Simulation summary

According to DFT (LDA), a neutral Al monovacancy (site 3 of 4) in kyanite (Al2SiO5) (32-atom cell) has a net spin magnetic moment per cell of 2.999 Bohr magnetons. According to DFT-PBE, tetragonal LaGeSi (I-4m2) has a minimum optical phonon frequency ω_min at the Γ point (imaginary modes negative) of 86.57 cm-1. At the rSCAN level, a sheet of SnTiSe4 shows a work function Φ of 5.90 eV. According to HSE06@PBE, the (010) surface of MgZn3O4 (Amm2) (11.9 Å film) has a VBM depth below vacuum of 6.31 eV. According to DFT (r2SCAN), an As dopant on a Sb site (next to 2 Ga and 2 In) in monoclinic In2GaSb3 (Cm) (1 in 15) has a substitutional energy of -0.14 eV. According to PBE+D3(BJ), a two-dimensional crystal of monoclinic As2Se3 (C2/m) (1 layer) has an EA of 4.35 eV. According to DFT-PBE, tetragonal ordered Sn0.5Ge0.5O2 (I41/a) has an a of 4.860 Å and a c of 11.00 Å. At the DFT (r2SCAN) level, monoclinic YNbO4(100) surface (P21) (15.3 Å film) shows a VBM depth below vacuum of 7.06 eV.